Computed values

1. BaSrIn4As4 (P-3m1, No. 164), neutral Li_i, 30-atom supercell, elemental reference states: PBE (remark: doubtful) formation energy 0.18 eV
2. MnNi2, (110)-oriented film, ~8 Å thick, outermost Ni replaced by Fe: PBE magnetic moment 2.35 μB per atom
3. Sr4Se3S (Pm-3m, No. 221), neutral V_S, 32-atom supercell, elemental reference states: PBEsol (remark: doubtful: it includes the strain energy of another functional's geometry) formation energy 4.70 eV
4. CoNi2Al3 (P21/m), (010) surface, 6.0 Å film: PBEsol calculated band gap 0.00 eV
5. CoFe (P2_1/m, No. 11): PW91 density of states within about 0.2 eV of the Fermi level 0.949 states/eV per atom, mean Fermi velocity 3.036 10⁵ m/s, spin polarisation near the Fermi level -68.00 %, largest spin moment on one atom 2.576 μB; vs expt.: CoFe (CuZn type, Pm-3m): ordered moment = 3 μB (for Fe, ordered state)
6. TiSb2 (I4/mcm, No. 140), neutral Ti_i, 24 atoms/cell: SCAN density of states within about 0.4 eV of the Fermi level 0.549 states/eV per atom
7. MgZnO2(100) (Pmn2_1, No. 31), 8.3 Å thick layer: PBE surface energy 1.11 J/m²
8. WPtPd (Imm2, No. 44): r2SCAN (remark: doubtful: it includes the strain energy of another functional's geometry) formation energy -0.22 eV per atom
9. Fe2CoMn (P4/mmm), (110) surface, 3.9 Å film: MEAM (force field) surface energy 1.97 J/m²
10. InGaN2 (R3m, No. 160), O_N (next to 4 Ga), 6.25% O doping: PBE lattice constant a 3.405 Å, lattice constant c 33.58 Å, mean distance from the doped site to its 4 nearest neighbours 2.124 Å, change in volume per atom 0.956 %
11. cubic CaF2(111), 6.3 Å thick layer: PBEsol electron affinity 1.36 eV
12. Na2TaNbO6 (P4/m, No. 83): PBEsol (remark: doubtful) hole mass (harmonic mean over directions) 1.646 m_e
13. antifluorite Mg2Ge (Fm-3m), (111) surface, 7.4 Å film: PBE ionization energy 3.39 eV
14. Sn2Sb2Se5 (Cm), (010) surface, 11.8 Å film: HSEsol ionization energy 5.28 eV
15. BaHfTe3 (Pnma, No. 62): PBEsol (remark: without LO-TO splitting) highest zone-center phonon 173 cm⁻¹
16. HfSn2N4 (P21/m): PBEsol formation energy -0.41 eV per atom